DFT results

* Cl2 K1 Tl1 [P-3m1]: LDA volume per atom 29 Å³ per atom